Calculated properties

1. MgV2O6 [Amm2]: r²SCAN powder d_eff 1.23 pm/V, max. d_SHG (all polarizations parallel) 2.04 pm/V, Miller's delta 0.091 pm/V
2. As2O5 [P41212]: r²SCAN ε(0) 9
3. AgCdInS3 [Cm], at 300 K: r²SCAN+rVV10 median mean free path (MFP) of heat-conducting phonons 8.5 nm, median group velocity of heat-carrying phonons 1.6 km s⁻¹, τ_median of heat-conducting phonons 6.0 ps
4. CrVO4-type TlPO4: r²SCAN (remark: without LO-TO splitting) top zone-centre optical mode 1090 1/cm
5. MgSeO3·2H2O [P2_1/c]: r²SCAN mass-specific isochoric heat capacity at 298 K 0.837 J/g·K
6. CoMn5O12 [C2/m]: r²SCAN+U+rVV10 mass-specific isochoric heat capacity at 298 K 0.578 J/g·K
7. ZnIn2SeS3 [P2/m], electron transport: r²SCAN with spin–orbit coupling thermoelectric power (TEP) at 900 K with doping of 1e+18 per cubic centimetre -533 μV K⁻¹, thermoelectric power (TEP) at 900 K with doping of 1e+19 per cubic centimetre -345 μV K⁻¹, thermoelectric power (TEP) at 900 K with doping of 1e+20 per cubic centimetre -205 μV K⁻¹, thermoelectric power (TEP) at 900 K with doping of 1e+21 per cubic centimetre -100 μV K⁻¹
8. MgSb2Se4 [C2/m]: r²SCAN+rVV10 and r²SCAN vibrational frequency with the highest IR intensity 132 1/cm, IR intensity of the most intense mode 656 km/mol, summed IR intensity ΣI_IR 2697 km/mol, highest longitudinal-optic (LO) polar mode frequency 279 1/cm
9. BiScS2 [R-3m]: r²SCAN dω_max/dP 6.1 cm-1/GPa, mode gamma of the highest-energy phonon 1.10, minimum Grüneisen coefficient of vibrational modes with wavenumbers of at least 50 cm-1 0.77, volumetric elastic modulus 62 GPa
10. CuPt-ordered In0.5Ga0.5P, XPS P 2p signal, reference: CoP, in space group 62: r²SCAN EB measured from E_VBM 127.89 eV, ΔBE -1.61 eV, initial-state component of the XPS chemical shift -1.98 eV, screening contribution to the core-level shift 0.37 eV
11. SnP2Se3S3 [R3]: r²SCAN+rVV10 and r²SCAN elastic stiffness constant C15 2.5 GPa
12. BaMgSe2 [Cmcm]: HSE06 high-frequency dielectric constant 4.87, refr. index 2.21, double refraction 0.028, sub-bandgap reflectance 0.142, electronic contribution to the polarizability 15.8 Å³ per formula unit
13. Ba3Si2P4 [C2/c]: HSE06 with spin–orbit coupling S (undoped, highest-σ direction, 600 K) -838 μV K⁻¹, S (undoped, highest-σ direction, 900 K) -608 μV K⁻¹, thermopower S at 600 K (undoped, direction of second-highest electrical conductivity) -483 μV K⁻¹, thermopower S at 900 K (undoped, direction of second-highest electrical conductivity) -395 μV K⁻¹, Seebeck coefficient α without doping (third most conductive axis, T = 600 K) -1 μV K⁻¹, Seebeck coefficient α without doping (third most conductive axis, T = 900 K) -184 μV K⁻¹
14. Mg3Ga2Se6 [R3], electron transport: HSE06 with spin–orbit coupling (S²σ/τ)_max at T = 300 K 2.0 ×10¹⁰ W/(m K² s), (S²σ/τ)_max at T = 600 K 5.2 ×10¹⁰ W/(m K² s), (S²σ/τ)_max at T = 900 K 9.0 ×10¹⁰ W/(m K² s)
15. SrAl2Ge2 [P-3m1]: r²SCAN centroid of the Sr-projected phonon DOS 113 1/cm, centroid of the Al-projected phonon DOS 253 1/cm, centroid of the Ge-projected phonon DOS 161 1/cm
16. RbCu2TaTe4 [Ama2]: HSE06 with spin–orbit coupling equilibrium electron-hole pair density of the undoped crystal at 900 K 7.3e+15 cm⁻³
17. La3NbO7 [Cmcm]: r²SCAN (remark: has imaginary modes; without LO-TO splitting) top zone-centre optical mode 809 1/cm
18. spinel HgAl2S4: r²SCAN F_vib(50 K) 44 meV atom⁻¹, F_vib(100 K) 41 meV atom⁻¹, F_vib(200 K) 27 meV atom⁻¹, F_vib(298 K) 4 meV atom⁻¹, F_vib(600 K) -108 meV atom⁻¹, F_vib(1000 K) -315 meV atom⁻¹
19. KPrF4 [Pnma], at 300 K: r²SCAN median mean free path (MFP) of heat-conducting phonons 13 nm, median group velocity of heat-carrying phonons 2.4 km s⁻¹, τ_median of heat-conducting phonons 5.2 ps
20. α-MnSe: r²SCAN F_vib(50 K) 23 meV atom⁻¹, F_vib(100 K) 18 meV atom⁻¹, F_vib(200 K) -6 meV atom⁻¹, F_vib(298 K) -42 meV atom⁻¹, F_vib(600 K) -194 meV atom⁻¹, F_vib(1000 K) -456 meV atom⁻¹
21. FeAsTe [P21/c], at 600 K: r²SCAN median mean free path (MFP) of heat-conducting phonons 43 nm, median group velocity of heat-carrying phonons 3.0 km s⁻¹, τ_median of heat-conducting phonons 14 ps
22. Sr6YGa(BO3)6 [R-3], hole carriers: r²SCAN with spin–orbit coupling (remark: The holes are so heavy that they may hop rather than move in bands, which the calculation assumes) (S²σ/τ)_max at T = 300 K 5.6 ×10¹⁰ W/(m K² s), (S²σ/τ)_max at T = 600 K 6.0 ×10¹⁰ W/(m K² s), (S²σ/τ)_max at T = 900 K 5.5 ×10¹⁰ W/(m K² s)
23. BaAl4As2O12 [I4/m], at 600 K: r²SCAN frequency at which the normalised accumulated lattice thermal conductivity for 100 nm crystallites reaches 50% 131 1/cm, frequency at which the normalised accumulated lattice thermal conductivity for 100 nm crystallites reaches 90% 368 1/cm
24. SnSe5 [C2/m]: HSE06 with spin–orbit coupling largest principal value of the undoped σ/τ tensor at 600 K 0.0060 ×10¹⁸ per Ω m s, largest principal value of the undoped σ/τ tensor at 900 K 0.14 ×10¹⁸ per Ω m s, electrical conductivity divided by relaxation time (undoped, second-best conducting axis, 600 K) 0.0058 ×10¹⁸ per Ω m s, electrical conductivity divided by relaxation time (undoped, second-best conducting axis, 900 K) 0.14 ×10¹⁸ per Ω m s, undoped σ/τ along the least conducting axis at 600 K 0.0034 ×10¹⁸ per Ω m s, undoped σ/τ along the least conducting axis at 900 K 0.075 ×10¹⁸ per Ω m s
25. OsPS [P21/c]: r²SCAN high-frequency dielectric constant 15.1, lattice contribution to the static dielectric constant 5.81, refr. index 3.89, double refraction 0.151, sub-bandgap reflectance 0.349, electronic contribution to the polarizability 8.97 Å³ per formula unit
26. La2Ir2Cu [Immm]: r²SCAN temperature coefficient of resistivity at 300 K 0.34 % per K, resistivity ρ at T = 77 K 9.5 micro-ohm cm, lowest 8 nm nanowire resistivity among the three axes at 300 K 40 micro-ohm cm, current-weighted MFP at 300 K 4.2 nm, τ_Drude (300 K) 7.0 fs, electronic heat conductivity λe at 300 K by the Wiedemann–Franz–Lorenz law 17 W/m-K
27. Be2Ge2As3P [C2]: r²SCAN (remark: signs depend on the cell's orientation) SHG coefficient d16 -40.5 pm/V, SHG coefficient d14 30.5 pm/V, SHG coefficient d23 28.1 pm/V, SHG coefficient d22 -6.82 pm/V
28. ErBi2O4Cl [P4/mmm]: r²SCAN with spin–orbit coupling intrinsic Seebeck coefficient at 900 K -627 μV K⁻¹
29. PdBr2 [C2/c], at 300 K: r²SCAN+rVV10 single-grain lattice thermal conductivity κl (a axis, 100 nm grain) 0.67 W/m-K, single-grain lattice thermal conductivity κl (b axis, 100 nm grain) 0.66 W/m-K, c-axis κph within one 100 nm crystallite 3.6 W/m-K
30. Ag2MgSnTe4 [I-42m]: r²SCAN+rVV10 volume per atom 33 Å^3/atom
31. ordered Hg0.5Zn0.5Te [I-42d]: r²SCAN with spin–orbit coupling (remark: The undoped crystal's own electrons and holes change the coefficient by 10 μV/K or more up to 10¹⁸ per cm³ at 600 K and up to 10¹⁹ at 900 K, and the second set's often at heavier doping and lower temperature too. Those values, of which some even have their sign reversed, hang on the gap, and on giving electrons and holes the same relaxation time. r2SCAN usually makes a gap too narrow. HSE06 gives these bands a gap of 0.79 eV) S_undoped(300 K) with DOS scattering -590 μV K⁻¹, S_undoped(600 K) with DOS scattering -281 μV K⁻¹, S_undoped(900 K) with DOS scattering -185 μV K⁻¹
32. CaMn(SO4)2 [C2/m]: r²SCAN+U and HSE06 (remark: has imaginary modes) high-frequency dielectric constant 2.54, refr. index 1.59, double refraction 0.012, sub-bandgap reflectance 0.053, electronic contribution to the polarizability 12.6 Å³ per formula unit, highest longitudinal-optic (LO) polar mode frequency 1261 1/cm